Computed values

When a sheet of Sb2SSeTe (two layers, turned 180°, Te over Sb) is calculated with HSE03 (remark: doubtful), the ionization energy is 6.03 eV.
We ran HSE03 on a freestanding sheet of InTe (indium monotelluride) (2L, θ = 180°, Te atop In) and found that its ionization energy is 5.32 eV.